Calculated properties

crystal & space group & functional & mean electron mass [electron masses] \\
\hline
In$_{3}$ScN$_{4}$ & Pm & mBJ & 0.24 \\